Computed values

Compound	Case	Method	Remark	log rate (base 10, s⁻¹ per free site) with the gas at 1 Torr as the initial state, at 400 °C	log rate (base 10, s⁻¹ per free site) with the gas at 1 Torr as the initial state, at 600 °C	log rate (base 10, s⁻¹ per free site) with the gas at 1 Torr as the initial state, at 800 °C	log rate (base 10, s⁻¹ per free site) with the gas at 1 Torr as the initial state, at 1000 °C	lg(k/s⁻¹), adsorbed state → TS, at 400 °C	lg(k/s⁻¹), adsorbed state → TS, at 600 °C
Cl-passivated Si(111)	reaction SiCl2(g) + Cl* → SiCl3* (insertion in a surface bond) at a surface Si atom, 1.15 nm² surface cell	transition-state theory on rev-vdW-DF2//r²SCAN+rVV10	not checked against measurements	-5.1	-3.7	-2.8	-2.1	3.8	5.4